{"formula": "wurtz-stannite AgCd2GaSe4", "sg": "Pmn21", "case": "holes", "xc": "r2SCAN+SOC", "remark": "The undoped crystal's own electrons and holes change the coefficient by 10 μV/K or more up to 10¹⁸ per cm³ at 900 K, and the second set's often at heavier doping and lower temperature too. Those values hang on the gap, and on giving electrons and holes the same relaxation time. r2SCAN usually makes a gap too narrow. HSE06 gives these bands a gap of 1.46 eV", "Seebeck coefficient at 600 K (doping 1e+18 per cm³) [μV/K]": 601, "Seebeck coefficient at 600 K (doping 1e+19 per cm³) [μV/K]": 404, "Seebeck coefficient at 600 K (doping 1e+20 per cm³) [μV/K]": 222, "Seebeck coefficient at 600 K (doping 1e+21 per cm³) [μV/K]": 87}